a bilayer of GaSe-type GaInSe2 (Se-Ga-In-Se from the bottom) in AbbA CbbC stacking (stacking order: bottom → top, anions: uppercase) was studied in HSE06 on r2SCAN+rVV10 geometries (remark: not checked against measurements), where its calculated band gap equals 1.8 eV.